As4 Mn5 Ni1 Sb5 (P4/n, No. 85); DFT-PBE; maximum local spin moment 3.090 Bohr magnetons
Hf2SnSiO8 (I-4m2); DFT (LDA); average volume per atom 11.6 Å³ per atom